Simulation summary

Compound; Space group; System; Functional; Remark; Result
H2S(ads) on bare α-phase Al2O3(1-102); -; 0.82 intact molecules per nm²; rev-vdW-DF2//r²SCAN+rVV10; "not checked against measurements; at best metastable, as a reacted form is lower in r2SCAN+rVV10"; adsorption energy (negative if bound) -0.76 eV
diamond cubic silicon; -; substitutional arsenic impurity complexed with a substitutional zinc impurity (As_Si–Zn_Si), charge 0, spin 1/2, about Cs symmetry, nucleus: Zn with 3 Si at 2.34 to 2.42 Å and 1 As at 2.45 Å, part of the defect, 2.41 Å from the atom with the most spin; r²SCAN on HSE06 geometries; -; "quadrupole coupling eQVzz/h of ⁶⁷Zn -24.0 MHz; net spin on the atom (in its Voronoi cell) 0.104 electrons"
surface reaction CH2CC* → CHCC* + H* on the Si-terminated IrSi(011) surface (axes b < a < c); -; -; r²SCAN+rVV10//rev-vdW-DF2; not checked against measurements; reaction energy (each species adsorbed separately) 0.31 eV
reaction SiN(CH3)2* + H* → HN(CH3)2* + Si* on Si/Ti-terminated C54-TiSi2(131) (axes a < b < c); -; -; optB88-vdW//rev-vdW-DF2; the same calculation in rev-vdW-DF2 missed its lab check; activation barrier from the separately adsorbed reactants 1.15 eV
Pbcn Hf0.5Zr0.5O2 (011) slab in vacuum (7 cation layers); -; bare slab with cations ordered in alternating Hf and Zr planes, Miller indices for a 4.9 × 5.7 × 5.2 Å cell; one-shot HSE06 on r²SCAN+rVV10 orbitals and geometries; "not checked against measurements; the k-mesh can miss a band edge"; "electron affinity (from the bulk band edge, face with the higher vacuum level) 2.28 eV; electron affinity (from the bulk band edge, face with the lower vacuum level) 2.04 eV"
the aqueous conversion of [Cu(C3H6NO3)(H2O)2] (distorted seesaw, singlet, ligand bound by 1 alcohol OH and 1 amine N, protonated at coordinated alcohol O) to [Cu(C3H6NO3)(H2O)3] (tetrahedral, singlet, ligand bound by 1 amine N, protonated at alcohol O); -; "balanced by liquid water; ligand, in any protonation state: L-serinate"; PBE0-D3(BJ)/SMD//B3LYP-D4 with no outer waters; "not checked against measurements; a structure keeps a stray imaginary mode"; standard Gibbs energy change at 25 °C 14.5 kJ/mol
antiparallel bilayer of ZrS2 on GaSe midway between AbbA BaC and AbbA CbA stacking; -; anion positions in capital letters, lowest plane first, strained to remove the lattice mismatch; LDA; not checked against measurements; "energy relative to AbbA BaC stacking 2.98 meV per unit cell; interlayer spacing between the facing atomic planes 3.057 Å; electrostatic potential step (vacuum above minus below) -130.7 mV"
gaseous Ir(O2CH)⁻; -; doublet, rearranged, anion of: (formato)iridium; B2GP-PLYP-D3(BJ)//ωB97X-D3(BJ); "a ground state's spin is unsure; spin-contaminated"; electronic energy of the quartet relative to the doublet -0.05 eV
gas-phase electron-impact dissociative ionization FeS + e⁻ → S⁺ + Fe + 2e⁻; -; -; PBE0-D3(BJ)//ωB97X-D3(BJ); not checked against measurements; thermochemical threshold energy at 0 K 13.78 eV
AlSb; F-43m; interstitial O, charge -2, no free-carrier scattering, 1e20 defects/cm³; r²SCAN + T-matrix and Boltzmann transport; "this method missed its lab check on dopants that give free carriers; the defect's scattering is probably a little low"; "reduction of the lattice thermal conductivity at 300 K 71 %; added thermal resistivity at 300 K 39 m K/kW"
SiClF* → SiF* + Cl* on the Si-terminated NiSi2(111) surface; -; -; r²SCAN+rVV10//rev-vdW-DF2; not checked against measurements; reaction energy (each species adsorbed separately) -0.13 eV
bixbyite In2O3; Ia-3; N on O's site, charge 0, C1 symmetry, atom: the defect's N, with 4 In as neighbours; r²SCAN; -; "single-atom (Einstein) wavenumber (stiffest axis, with all other atoms held) 598 cm-1; single-atom (Einstein) wavenumber (middle axis, with all other atoms held) 444 cm-1; single-atom (Einstein) wavenumber (softest axis, with all other atoms held) 353 cm-1"